First-principles data

HgIn₂Se₄ [Aem2] / PBE (remark: doubtful) / hole eff. mass (directional harmonic avg.): 0.569 mₑ
InAlO3 [R3c], +0.75% uniaxial strain along [1-100] / LDA / hole eff. mass (directional harmonic avg.): 2.906 mₑ
SnGeO2 [Cmc21], at 3 GPa / optB88-vdW / hole eff. mass (directional harmonic avg.): 1.349 mₑ
GaAlO₃ [Pmn2₁], under biaxial strain of +1% in the (001) plane, other dimensions fixed / PBEsol (remark: doubtful) / hole eff. mass (directional harmonic avg.): 2.519 mₑ
SrMgCl4 [R-3m] / LDA (remark: doubtful) / hole eff. mass (directional harmonic avg.): 1.510 mₑ
GeSi₅C₆ [P3m1], cell parameters taken from SnSi₅C₆ / SCAN / hole eff. mass (directional harmonic avg.): 0.551 mₑ
ordered MoSe₀.₇₅Te₁.₂₅ [Pm], biaxially strained by -3% in the (001) plane / rev-vdW-DF2 (remark: doubtful) / hole eff. mass (directional harmonic avg.): 0.727 mₑ / energy relative to the unstrained structure: 24.37 meV/atom
WMo₃S₅Se₃ [Cm], biaxially strained by +1.6% in the (100) plane / GFN1-xTB (tight binding) / hole eff. mass (directional harmonic avg.): 1.292 mₑ
Ba₃SnTi₂O₉ [P4/mmm] / PBEsol (remark: doubtful) / hole eff. mass (directional harmonic avg.): 1.136 mₑ
SiC [P3m1], biaxially strained by -1.5% in the (101̄0) plane / r2SCAN / hole eff. mass (directional harmonic avg.): 0.536 mₑ; vs observed: unstrained SiC (phase not stated): hole mass = 1 m_e
alpha-KBH₄ [F4̄3m], under uniaxial strain of +2% in the [110] direction / r2SCAN / hole eff. mass (directional harmonic avg.): 1.570 mₑ / energy relative to the unstrained structure: 0.265 meV/atom / uniaxial stress (tension positive): 0.459 GPa
ZnGeTi₂O₆ [R3], under biaxial strain of -3% in the (0001) plane, other dimensions fixed / mBJ / hole eff. mass (directional harmonic avg.): 2.541 mₑ